{"compound": "ScSbSe2Te", "space_group": "R3m", "system": "sheet, 3 layers", "method": "DFT-r2SCAN", "remark": "doubtful", "work function [eV]": 5.83}